CoTiGe (space group P-62m) by r2SCAN -> a 6.169 Å, unit-cell parameter c 3.693 Å, ρ 7.344 g/cm^3, mean nearest-neighbour distance 2.453 Å, min. Co–1NN distance 2.378 Å, first-shell Co bond distance (max.) 2.954 Å; vs measured: a = 6.222, c = 3.727 Å (Fe2P type, hexagonal, X-ray diffraction)
rock-salt PbSe (space group Fm-3m) by B3LYP -> theoretical E_gap 1.45 eV; vs measured: band gap = 0.28 eV (300 K)